DFT results

[LDA] Na3As-type Na₃Sb, biaxially strained by +1% in the (0001) plane: electron effective mass = 0.07 electron masses
[PBEsol] zinc-blende SiGe, biaxially strained by -0.5% in the (001) plane: hole mass (harmonic mean over directions) = 0.149 m_e, shear modulus (Hill average) = 57.68 GPa, Young's modulus (Hill average) = 140.6 GPa, energy relative to the unstrained cell = 0.519 meV/atom, mean in-plane stress, positive in tension = -0.736 GPa